an unsupported 4-cation-layer HfO2 (110) slab cleaved from the tetragonal P42/nmc phase (indexing cell 3.6 Å × 3.6 Å × 5.2 Å, H2O uptake of 2 per 26 Å² per side) was studied in LDA on r2SCAN+rVV10 geometries (remark: the same calculation in r2SCAN+rVV10 missed its lab check; the bare film was held to its symmetry), where its ΔE per adsorbed H2O with respect to the clean film (negative when adsorption is favored) equals -2.551 eV.
a freestanding Hf0.5Zr0.5O2 membrane with (001) faces and 6 cation layers, derived from the polar oIII polymorph (Pca2_1) (c-axis polarization, alternating hafnium and zirconium planes, uptake of 4 H2O per face, negative face gaining 1 H⁺ from the positive face, both per 26 Å² cell) was studied in LDA on r2SCAN+rVV10 geometries (remark: not checked against measurements; rough, as the bare film leaves this phase), where its energy change per cell on H2O uptake, relative to the bare film (negative if favourable) equals -12.148 eV.
an unsupported 8-cation-layer ZrO2 (100) slab cleaved from the tetragonal P42/nmc phase (indexing cell 3.6 Å × 3.6 Å × 5.2 Å, HCl uptake of 3 per 37 Å² per side) was studied in PBEsol on r2SCAN+rVV10 geometries (remark: not checked against measurements; rough, as the bare film leaves this phase), where its ΔE per adsorbed HCl with respect to the clean film (negative when adsorption is favored) equals -1.270 eV.